First-principles data

r²SCAN predicts that monoclinic ScB₃O₆ (C2, No. 5) has a shear modulus of 25.8 GPa and a Young's modulus of 69.7 GPa.

r2SCAN+rVV10 gives Y9In3N2 (P-3m1) a shear modulus of 45 GPa and a Young's modulus of 113 GPa.

r²SCAN gives rhombohedral Sc₂N (R3̄m, No. 166) a shear modulus of 56 GPa and a Young's modulus of 143 GPa.

r2SCAN+rVV10 gives In2Te5 (C2/m) a shear modulus of 13 GPa and a Young's modulus of 31 GPa.

r2SCAN+rVV10 gives monoclinic zirconium trichloride (C2/m, No. 12) a shear modulus of 11 GPa and a Young's modulus of 28 GPa.

r2SCAN+rVV10 gives Li2ZnGeTeS3 (P1) a shear modulus of 20 GPa and a Young's modulus of 51 GPa.

r²SCAN predicts that orthorhombic Zr₃SiC (Cmcm, No. 63) has a shear modulus of 98 GPa and a Young's modulus of 243 GPa.

r²SCAN gives RaCa2O3 (P-3m1) a shear modulus of 55 GPa and a Young's modulus of 138 GPa.

r2SCAN+rVV10 predicts that cubic TiTc₂Sb (Fm3̄m, No. 225) has a shear modulus of 112 GPa and a Young's modulus of 289 GPa.

r2SCAN+U gives triclinic Mn₁₆GeSi₁₅O₄₈ (P1, No. 1) a shear modulus of 50 GPa and a Young's modulus of 126 GPa.

r2SCAN+rVV10 gives monoclinic MnAsSe₃ (C2/m, No. 12) a shear modulus of 16 GPa and a Young's modulus of 40 GPa.

r2SCAN+rVV10 predicts that Zr5Sb3S (P63/mcm) has a shear modulus of 61 GPa and a Young's modulus of 157 GPa.